| formula | case | theory | remark | result |
|---|---|---|---|---|
| bare Ru(0001) surface | reaction CoCp2 → C10H9Co* + H* (by C-H scission; CoCp2 = bis(cyclopentadienyl)cobalt) at a full inhibitor layer of acetylacetone (enol) (bound by Hacac → C5H7O2* + ½ H2; 2.5 per nm²), less one molecule per cell,, 1.57 nm² cell | r2SCAN+rVV10 | - | Bader charge of the reacting Ru atom at the transition state 0.10 e; Bader charge of the reacting C atom at the transition state -0.17 e; Bader charge of the reacting H atom at the transition state -0.01 e |
| bare Cu(110) | reaction Ru(tmm)(CO)3 → Ru(CO)3* + tmm* (Ru(tmm)(CO)3 = tricarbonyl(trimethylenemethane)ruthenium), 1.08 nm² cell | r2SCAN+rVV10 | crowded by its periodic images | Bader charge of the reacting Ru atom at the transition state 0.45 e |